Experimentally, LaNiSi (I41md) has a band gap of 0 eV (a metal, no gap).
Task: estimate the RPBE result for LaNiSi (I4_1md).
Answer: calculated E_g 0.0 eV

Task: estimate the PET-OMat-S (machine-learned potential) result for LaIrP (I41md).
Answer: formation energy from the elements -1.2 eV per atom

Task: estimate the revPBE+D3(BJ) result for the HInO2 (100) surface (Pmn2_1) (4.9 Å film).
Answer: ionisation energy 5.9 eV

Q: What does PET-OMat-S (machine-learned potential) give for Sc3In2N5 (Immm)?
A: The formation energy from the elements is -1.0 eV per atom.

Experiment gives ZrN (Fm-3m) a work function of 3.9 eV.
Task: estimate the DFT (PBEsol) result for the ZrN (10-10) surface (P6_3/mmc) (11.0 Å film).
Answer: vacuum work function 3.4 eV

Q: What does DFT (PBEsol) give for the point defect Ni_Al in ordered In0.5Al0.5Sb (P-4m2) (under -2.25% of biaxial strain in the (001) plane, 1 in 8)?
A: The unit-cell parameter a is 4.372 Å, the unit-cell parameter c is 6.429 Å, the average distance from the dopant site to its 4 nearest neighbors is 2.426 Å and the volume change per atom is -1.060 %.

Task: estimate the DFT-LDA result for Y2Sc2AlN5 (Cm) (remark: doubtful: it includes the strain energy of another functional's geometry).
Answer: formation energy from the elements -1.9 eV per atom

Q: What does DFT (PBEsol) give for the TaVH (010) surface (Cm) (4.8 Å film)?
A: The z_max − z_min of the slab's atomic positions is 3.720 Å and the min. internuclear distance is 1.744 Å.

Q: What does DFT (PBE) give for the (101) surface of Na2Zn (I4/mcm) (6.7 Å film) (remark: doubtful)?
A: The density of states N(E) averaged over approximately E_F ± 0.2 eV is 0.522 states/eV per atom.

Q: What does SevenNet-0 (machine-learned potential) give for Ag2CuSn (P2_1/m)?
A: The lowest zone-center optical phonon frequency (negative if imaginary) is 60.27 cm⁻¹.

When Ag3Sn (Pmmn) is measured, the band gap is 0 eV (a metal, no gap).
Q: What does r²SCAN+D3(BJ) give for Ag3Sn (Pmmn)?
A: The calculated E_g is 0.0 eV.

Q: What does DFT (PBE) give for VSi3C4 (P3m1)?
A: The formation energy from the elements is -0.1 eV per atom.

Task: estimate the DFT-LDA result for Cd substituting for Sb (next to 6 Te) in GeSb2STe3 (R3m) (1 in 8) (remark: doubtful: it includes the strain energy of another functional's geometry).
Answer: energy of substitution -0.2 eV

Task: estimate the DFT (PBE) result for the LaMn2Si2 (101) surface (I4/mmm) (7.5 Å film).
Answer: nearest-neighbor distance averaged over all atoms 2.471 Å, z_max − z_min of the slab's atomic positions 6.186 Å and min. internuclear distance 2.297 Å

Q: What does PET-OMat-S (machine-learned potential) give for the point defect V_W[0] in WP2 (C2/m) (36-atom cell, P-rich)?
A: The formation energy is 1.3 eV.

Task: estimate the HSE06@PBE result for the (100) surface of IrSbTe (Pca21) (9.6 Å film) (remark: doubtful: the step to a band edge, which was taken from another method's bands, may not hold here).
Answer: calculated E_g 0.5 eV